Calculated properties

| crystal | space group | system | theory | remark | result |
|---|---|---|---|---|---|
| AmCl$_{3}$ | P6$_{3}$/m | neutral Li interstitial (Li$_{i}$), supercell size: 24 atoms | DFT-r2SCAN | doubtful | spin polarization near the Fermi level 100 % |
| Pt$_{2}$Fe(001) surface | I4$_{1}$/amd | film 5.7 angstroms in thickness | DFT-PBEsol | doubtful | spin polarization near the Fermi level -29.41 % |
| MnHf$_{2}$O$_{3}$ | P$\bar{6}$2c | - | DFT-r2SCAN | doubtful | spin polarization near the Fermi level 55.17 % |
| CuNiCo$_{2}$(11$\bar{2}$0) surface | P3m1 | film 3.7 angstroms in thickness | DFT-HSE06 | doubtful | spin polarization near the Fermi level 5.02 % |
| Cu$_{3}$Ir$_{4}$O$_{12}$ | Im$\bar{3}$ | Rh substituting for Ir (Rh$_{Ir}$), 1-in-8 replacement | DFT-PBEsol | doubtful | spin polarization near the Fermi level 1.33 %; total spin magnetic moment of the cell 1.359 μB |
| V3Co13 | Amm2 | - | DFT-PBEsol | doubtful: the average over energy may be far from the value at the Fermi level itself, and can even change the other way | spin polarization near the Fermi level -23.86 % |
| Ga$_{4}$ZnMn$_{5}$ | P4/mmm | - | DFT-PBEsol | - | spin polarization near the Fermi level -32.29 %; shear modulus (VRH average) 77.85 GPa; VRH-averaged elastic modulus E 198.2 GPa; elastic tensor component C$_{11}$ 286.7 GPa; elastic tensor component C$_{12}$ 59.88 GPa; elastic tensor component C$_{13}$ 113.1 GPa |
| Hf$_{2}$S | P6$_{3}$/mmc | vanadium substituting for Hf, 1-in-16 replacement | DFT (LDA) | - | spin polarization near the Fermi level 13.10 % |
| Cr$_{2}$LaSi$_{2}$C | P4/mmm | neutral Si antisite on the Cr site (Si$_{Cr}$), supercell size: 24 atoms | DFT-HSE06 | - | spin polarization near the Fermi level 17.72 %; total spin magnetic moment of the cell 13.04 μB; max. atomic spin moment m$_{s}$ 2.063 μB |
| CeAgAs<sub>2</sub> | P4/nmm, tetragonal | neutral Ag-on-Ce antisite defect, 32 atoms per supercell | DFT-r2SCAN | - | spin polarization near the Fermi level 16.49 %; total spin magnetic moment of the cell 1.759 μB; max. atomic spin moment m$_{s}$ 0.546 μB |
| MnRu2Sn | Fm-3m | (110) surface, 6.5 Å film | DFT-r2SCAN | not the ground state; doubtful | spin polarization near the Fermi level 27.83 % |
| Hf2Mn3Fe | R-3m | neutral Mn-on-Fe antisite, 24-atom cell | HSE12 | - | spin polarization near the Fermi level 26.09 %; total spin magnetic moment of the cell 42.02 μB; max. atomic spin moment m$_{s}$ 3.607 μB |
| AlCo$_{2}$Ir(110) surface | P4/mmm | film 7.4 angstroms in thickness | DFT-r2SCAN | - | spin polarization near the Fermi level -53.44 %; max. atomic spin moment m$_{s}$ 1.871 μB |
| PdMo$_{2}$V$_{3}$ | P4/mmm | Fe substituting for vanadium (Fe$_{V}$) (next to 4 Mo, 4 Pd and 6 V), 1-in-12 replacement | DFT-HSE06 | doubtful | spin polarization near the Fermi level 18.86 %; total spin magnetic moment of the cell 9.894 μB |
| PtCo$_{2}$Rh(100) surface | I$\bar{4}$m2 | film 5.5 angstroms in thickness | DFT-PBEsol | doubtful | spin polarization near the Fermi level -51.64 % |
| RhPO$_{5}$ | C2/c | neutral native P interstitial (P$_{i}$), supercell size: 28 atoms | DFT-r2SCAN | - | spin polarization near the Fermi level -9.69 %; total spin magnetic moment of the cell 1 μB; max. atomic spin moment m$_{s}$ 0.505 μB |
| FeZrH | Pmma | - | r2SCAN+rVV10 | - | spin polarization near the Fermi level 9.48 %; max. atomic spin moment m$_{s}$ 1.599 μB |
| Cu$_{4}$AgCo(110) surface | P4mm | film 5.5 angstroms in thickness | WC | doubtful | spin polarization near the Fermi level -47.46 % |
| Ni$_{2}$PdCo(110) surface | P4/mmm | film 3.6 angstroms in thickness | vdW-DF2 | doubtful | spin polarization near the Fermi level -73.55 % |
| 1T-SiTe$_{2}$ | P$\bar{3}$m1 | Mn substituting for Si (Mn$_{Si}$), 1-in-9 replacement | r2SCAN+rVV10 | - | spin polarization near the Fermi level 1.72 %; max. atomic spin moment m$_{s}$ 3.401 μB |
| TaMoRh3Co3 | P-6m2 | neutral H interstitial, 24-atom cell | DFT-r2SCAN | - | spin polarization near the Fermi level -22.27 %; total spin magnetic moment of the cell 9.87 μB; max. atomic spin moment m$_{s}$ 1.381 μB |
| SnCdEu | P6$_{3}$mc | - | DFT-PBEsol | - | spin polarization near the Fermi level 93.51 %; max. atomic spin moment m$_{s}$ 6.860 μB |
| NiPt$_{14}$V | P4/mmm | - | DFT-r2SCAN | - | spin polarization near the Fermi level -0.98 %; max. atomic spin moment m$_{s}$ 1.127 μB |
| Co$_{7}$Mn$_{3}$ | P4/mmm | - | DFT-HSE06 | not the ground state; doubtful | spin polarization near the Fermi level -45.76 % |
| spinel VMg$_{2}$O$_{4}$ | - | Ga substituting for Mg (Ga$_{Mg}$), 1-in-8 replacement | DFT-HSE06 | - | spin polarization near the Fermi level 100 %; total spin magnetic moment of the cell 5 μB |
| ZnCo$_{3}$(110) surface | P4/mmm | film 3.6 angstroms in thickness | DFT (LDA) | doubtful | spin polarization near the Fermi level -74.38 % |